Simulation summary

| Formula | Symmetry | Case | Functional | Remark | Result |
|---|---|---|---|---|---|
| AlAs2In2P | Cm | neutral As-on-In antisite defect (As_In), 30-atom simulation cell | LAK | - | calculated largest spacing between adjacent energy levels near the Fermi level 0.918 eV; calculated occupied-unoccupied gap 0.918 eV |
| Ge5Si | P-3m1 | - | HSE06 hybrid DFT | - | calculated largest spacing between adjacent energy levels near the Fermi level 0.621 eV; calculated occupied-unoccupied gap 0.621 eV |
| In2Al2P3As | R3m | neutral In vacancy (next to 4 P), 32-atom cell | GGA-PBE | doubtful: the moment doesn't fit the electron count, so bands are partly filled on this k-mesh | calculated largest spacing between adjacent energy levels near the Fermi level 0.980 eV; calculated occupied-unoccupied gap 0.000 eV |
| GeO6Si2 | C2 | Ga-for-Ge substitution (Ga_Ge), 1 out of 4 | HSE06+D3(BJ) | - | calculated largest spacing between adjacent energy levels near the Fermi level 5.829 eV; calculated occupied-unoccupied gap 0.421 eV; net spin magnetisation per cell 1 μB; largest on-site spin moment 0.206 μB |